Simulation summary

compound, space group, system, method, remark, calculated E_gap [eV]
Sr2ScSbO6, R-3, -, LC-ωPBE, -, 11.7
MoTiSi2, "C2/m, monoclinic", constrained to the TiNbSi2 lattice, MS-B86bl, -, 0.0
ZrCaGeO5, "C2/c, monoclinic", +0.8% biaxial strain parallel to (001), DD-RSH-CAM, -, 7.4
Ti3La, "Cmmm, orthorhombic", -, DFT-HSE06, doubtful: it relaxed to a cell whose proportions differ from the given one's by over 8%, 0.0
magnesium boron nitride (Mg3BN3), "P4/mmm, tetragonal", "[110], [001] shear strain component = +3.6%", PBE0, -, 2.0
Ba2ZrGeO6, P4/mmm, -, DFT-HSE06, -, 3.5
Co6LiP4, "P-6m2, hexagonal", -, PBEsol+DMFT, -, 0.0
LaAgMo2O8, I-4, -1.5% biaxial strain in the (001) plane, DD-RSH-CAM, -, 5.4